- one Cl atom on free-standing monolayer h-BN with a divacancy: HSE06-D3(BJ) on r2SCAN+rVV10 geometries (remark: r2SCAN+rVV10 missed the one such barrier measured; bonds of the sheet break open; partly strain, at r2SCAN+rVV10's lattice constant) transition-state energy for permeation relative to the free atom -3.77 eV, energy relative to ½ Cl2 (at the transition state for passing through) -2.45 eV, energy relative to an adatom on the pristine sheet (at the transition state for passing through) -3.27 eV
- CHC on the (111) surface of rhodium precovered with 4.0 CH3C species per nm², 1.01 nm² cell: r2SCAN+rVV10//rev-vdW-DF2 (remark: the same calculation in rev-vdW-DF2 missed its lab check on clean surfaces; the slab's lower magnetic state isn't used) formation energy relative to CH4(g) and H2(g) 2.78 eV, weakening of adsorption relative to the clean surface (positive if weaker) 0.21 eV
- gas-phase reaction BMe2(NHiPr) → BHMe2 + HN=CMe2: PBE0-D3(BJ) (remark: not checked against measurements; the saddle lies below the separated products) Δ‡H at 298 K (one step) 214.2 kJ/mol, entropy change from reactants to transition state at 298 K and 1 bar, one step -9 J/(mol K)
- gaseous GaHF⁻, anion of: fluorohydridogallium: ωB97M-V//ωB97X-D3(BJ) ground-state spin multiplicity (2S + 1) 1
- baddeleyite-type HfO2, La replacing Hf (La_Hf), charge +2, spin 3/2, about C1 symmetry, nucleus: O with 3 Hf at 2.13 to 2.28 Å and 1 O at 2.37 Å, with the most spin: DD-PBE0 on HSE06 geometries (remark: a lower, rearranged state exists) isotropic ¹⁷O HFCC -14.1 MHz, uniaxial hyperfine constant b of the oxygen-17 nucleus (A∥ = a + 2b) -39.5 MHz, ¹⁷O quadrupole coupling constant -13.8 MHz, net spin within the atom's Voronoi cell 0.790 electrons
- gaseous Rh(thd), name: (2,2,6,6-tetramethyl-3,5-heptanedionato)rhodium: ωB97M-V//ωB97X-D3(BJ) (remark: a ground state's spin is unsure; spin-contaminated) ground-state spin multiplicity (2S + 1) 1
- amorphous InGaZnO4 (cooled at 3 K/ps), O atom (neighbours Ga at 1.82 Å (which has 4 O), Zn at 2.03 Å (4 O), In at 2.10 Å (6 O)), defect-free, quenched sample 5: LAK ΔSCF on r2SCAN geometries (remark: not checked against measurements; a learned potential made the glass) O 1s core-level binding energy shift relative to the O average in the defect-free film -0.05 eV
- Si(100)-(2×1):H with one H per dimer atom, reaction Si-H* + butanal → Si-(butanal·H)*, 1.18 nm² cell: optB88-vdW//r2SCAN+rVV10 (remark: not checked against measurements) energy of the adsorbed products relative to the separated reactants -1.82 eV
- the Σ17 (410)[001] symmetric tilt grain boundary in rutile TiO2: DFT-r2SCAN (remark: not checked against measurements; may depend on the cell's size) grain boundary energy 1.171 J m-2, grain-boundary free volume per unit area 0.87 Å
- β-Ga2O3 (space group C2/m, monoclinic), Zn replacing Ga (Zn_Ga), charge 0, spin 1/2, on the Ga site with 4 O at a mean 1.84 Å, about Cs symmetry, nucleus: O with 3 Ga at 1.84 to 1.92 Å, 2.78 Å from the atom with the most spin, mean of 2 alike: DFT-HSE06 isotropic ¹⁷O HFCC -2.68 MHz, uniaxial hyperfine constant b of the oxygen-17 nucleus (A∥ = a + 2b) -3.97 MHz, ¹⁷O quadrupole coupling constant 6.87 MHz, asymmetry parameter η 0.11, net spin within the atom's Voronoi cell 0.020 electrons, integrated s spin density inside the atomic PAW sphere 0.001 electrons
- product complex of the gas-phase protolysis Ir(acac)(CO)2 + N2H4 → Ir(NH2NH)(CO)2 + Hacac, singlet; Hacac: acetylacetone (enol), acac: acetylacetonate: ωB97X-D3(BJ) relative entropy at 298 K and 1 bar (vs. separated reactants) -149.9 J/(mol K), r_O–H (extra reactant–reactant bond) 1.60 Å, Mayer bond index of the additional O–H bond joining the two reactants 0.16, Hirshfeld fragment charge (first reactant) -0.17 e
- 4H-SiC, defect pair of P replacing C and a vacant Si site (P_C–Va_Si), on the hexagonal site of Si and the quasi-cubic site of C, net spin 1 μB at charge 0 and 0 μB at charge -1: DFT-HSE06 (remark: the same atoms are lower as another defect; the spin is unsure; it has rearranged away from the named sites; one charge would lose its carrier to a band) trap level Et − Ev (0/-1) 3.21 eV, trap depth Ec − Et (0/-1) -0.06 eV
- fluorinated wurtzite ZnO(10-10), with 11.9 F per nm², reaction Zn(CH3COO)* + F* → Zn vacancy + ZnF(CH3COO)(g) at a top Zn atom (originally bonded to 4 F and 1 O), 1.34 nm² cell: ωB97M-V//r2SCAN+rVV10 (remark: not checked against measurements; the surface is metastable, as it has a lower form) energy change on desorption of the etch product 2.89 eV
- oxygen vacancy with incorporated nitrogen near the interface between amorphous HfO2 and the amorphous InGaZn4O7 beneath it, 2.7 Å into the amorphous InGaZn4O7 from interface 1: DFT-HSE06 (remark: one site in one model; a metastable level; the glass itself may hold the carrier; includes a wider rearrangement of the stack; this method missed its lab check) Fermi level above the amorphous InGaZn4O7 VBM at which charge states +2 and +1 have equal formation energy 2.15 eV
- gaseous ZnEt, name: ethylzinc: binary-encounter-Bethe (BEB) theory on Hartree-Fock orbitals with an ωB97M-V threshold (remark: not checked against measurements) total ionization cross section at an incident electron energy of 50 eV 8.77 Å², total ionization cross section at an incident electron energy of 70 eV 9.11 Å², total ionization cross section at an incident electron energy of 100 eV 8.80 Å², total ionization cross section at an incident electron energy of 200 eV 7.10 Å², total ionization cross section at an incident electron energy of 500 eV 4.39 Å², total ionization cross section at an incident electron energy of 1000 eV 2.77 Å²
- amorphous Si3N4 surface carrying 4.3 × 10¹⁴ NH2/cm² and 4.3 × 10¹⁴ NH/cm², band of the bend of NH bonded to two Si (the 3rd highest in wavenumber of 3 such; one mode per cell), 1.2 nm² cell: rev-vdW-DF2 (remark: not checked against measurements; one small patch, and a learned potential made the glass) integrated IR absorption intensity per cell, polarised along the surface normal 1.1 km/mol